DFT results

Sc2Pd9Cu [P4/mmm]
functional: DFT-r2SCAN
remark: metallic, and in good metals electrons carry most of the heat
bulk/shear modulus ratio: 3.11
longitudinal wave velocity: 4.81 km/s
shear sound velocity: 2.28 km/s
average sound velocity: 2.57 km/s
TD: 309 K
lower limit of lattice thermal conductivity: 0.85 W/m·K